{"formula": "splitting of adsorbed SiH2Br2 into adsorbed SiHBr2 and one hydrogen adatom on the silicon-terminated (10-11) plane of hexagonal MoSi2", "xc": "harmonic transition-state theory on optB88-vdW//rev-vdW-DF2", "remark": "the same calculation in rev-vdW-DF2 missed its lab check on barriers; the surface itself rearranges; a bond is so stretched that an adsorbate may be little more than its pieces; the saddle is mainly another motion than the bond's breaking; further bonds break past the saddle", "log10(k_rev/s⁻¹) at 300 °C, per site at unit coverages": 2.5}
{"formula": "IrH(PF3)4* → Ir(PF3)4* + H* on Ir(111) precovered with 5.0 O/nm²", "case": "lateral cell area: 1.61 nm²", "xc": "harmonic transition-state theory on rev-vdW-DF2", "remark": "this method missed its lab check on clean surfaces' barriers; a pose with a barely broken bond is lower; an adsorbed state may be short-lived; the saddle is mainly another motion than the bond's breaking", "log10(k_rev/s⁻¹) at 300 °C, per site at unit coverages": 10.8}
{"formula": "the reaction N2H4* → 2 NH2* on Rh(111) precovered with 11.9 F per nm²", "case": "1.01 nm² cell", "xc": "harmonic transition-state theory on optB88-vdW//rev-vdW-DF2", "remark": "the same calculation in rev-vdW-DF2 missed its lab check on clean surfaces' barriers; the layer rearranges into a higher form than its reference, and a lower one may exist", "log10(k_rev/s⁻¹) at 300 °C, per site at unit coverages": 1.5}
{"formula": "reaction Ru(cymene)(chd)* + O* → Ru(chd)* + cyclo[C(CH(CH3)2)CHCHC(CH3)(O)CHCH]* on Ru(10-11)", "case": "chd: 1,3-cyclohexadiene, cymene: p-cymene", "xc": "harmonic transition-state theory on r2SCAN+rVV10//rev-vdW-DF2", "remark": "the same calculation in rev-vdW-DF2 missed its lab check on barriers; an adsorbate's ring lies on the surface, and has nearly left its metal; the path may rise further; only an estimate, as no saddle converged", "log10(k_rev/s⁻¹) at 300 °C, per site at unit coverages": -22.9}
{"formula": "CH3CH2OH* → CH3CHOH* + H* on Mo(110) precovered with 8.9 Cl/nm²", "case": "lateral cell area: 1.12 nm²", "xc": "harmonic transition-state theory on rev-vdW-DF2", "remark": "this method missed its lab check on clean surfaces' barriers; the layer rearranges into a higher form than its reference, and a lower one may exist; an adsorbed state may be short-lived; only an estimate, as no saddle converged", "log10(k_rev/s⁻¹) at 300 °C, per site at unit coverages": 13.1}